Computed values

Formula; Symmetry; Functional; Theoretical bandgap [eV]
Ba3Fe2TiO9; P-3m1, #164; HSE06; 0.00